Calculated properties

compound & space group & method & formation energy from the elements [eV/atom] \\
\hline
InAuZn$_2$O$_4$ & R-3m & DFT-r2SCAN & -1.41 \\
CrFe$_3$Cu$_2$O$_8$ & P222$_1$ & DFT-r2SCAN & -1.53 \\
NbO$_5$P & P4$_1$2$_1$2 & DFT-r2SCAN & -2.67 \\
YRhGaSb3 & Cmcm & r2SCAN+rVV10 & -0.46 \\